crystal  symmetry  measured  method  enthalpy of formation [eV per atom]
orthorhombic Sc7Ge2Te2  Imm2  -  r2SCAN  -0.9
trigonal Hf3Te2  P-3m1  -  r2SCAN+rVV10  -0.3
RbKZnI4  P21/m  -  r2SCAN+rVV10  -1.3
Al2GeSe  P-4m2  -  r2SCAN+rVV10  -0.4
monoclinic CaInF5  C2/c  -  r2SCAN  -3.4
cubic ZrTa63N64  Fm-3m  -  r2SCAN  -1.0
orthorhombic Pr3UO7  Cmcm  -  HSE06  -3.6
tetragonal OsCd3In8Sn4As16  I-4m2  -  r2SCAN+rVV10  -0.2
Hf3Te4  P63/m  -  r2SCAN  -0.9
tetragonal SmZrPt6  P4/mmm  -  r2SCAN  -1.1
corundum-type Mg4Ta2O9  -  -  HSE06  -2.9
tetragonal Be16SnGe15As32  P-4  -  r2SCANh  -0.3
tetragonal LuOI (lutetium oxide iodide)  P4/nmm  -  optB86b-vdW  -2.8
wolframite-type iron orthovanadate  P2/c  FeVO4 (P-1): formation enthalpy -277.72 kcal/mol (298 K)  HSE06  -2.1
BiMoO4  P-1  -  r2SCAN  -1.8
B3 aluminium arsenide  -  formation enthalpy -27.8 kcal/mol (298 K)  LDA  -0.5
orthorhombic LaNb8O14  Pbam  -  r2SCAN  -2.8
orthorhombic strontium zirconium trioxide  Pnma  formation enthalpy -1767.3 kJ/mol, or -3.6634 eV/atom (298 K)  HSE06  -3.4
orthorhombic BaYCuTe3  Cmcm  -  HSE06  -1.5
tetragonal cadmium diphosphide  -  -  r2SCAN  -0.2
Sc3Te2Se2  C2/m  -  r2SCAN+rVV10  -1.7
triclinic CuSc8Al7F48  P-1  -  r2SCAN  -3.9
tetragonal BaMg2(PO4)2  I4_1/acd  -  r2SCAN+U  -3.0
cubic Pr4RuAg  F-43m  -  r2SCAN+rVV10  -0.2